Computed values

crystal	space group	case	theory	remark	migration barrier for diffusion in three dimensions (without zero-point energy) [eV]	migration barrier for diffusion in three dimensions (with zero-point energy from r2SCAN) [eV]
orthorhombic TiSi2	Cmcm	argon hopping between interstitial positions, via a kick-out step in which Ar replaces a lattice Si atom	PBEsol on rescaled r2SCAN geometries	not checked against measurements; the lowest interstitial has a host atom off its site, which may take a high barrier to reach; the small cell strains the interstitial, raising its energy; the small cell strains the saddle, raising its energy; one hop wasn't confirmed by a DFT saddle, so a barrier may be higher; a lower path may have been missed; reaching this path from the most stable site may cost more	1.67	1.67
hexagonal ZrB2	P6/mmm	carbon hopping between interstitial positions, via a kick-out step in which C replaces a lattice B atom	PBEsol on rescaled r2SCAN geometries	not checked against measurements	2.26	2.21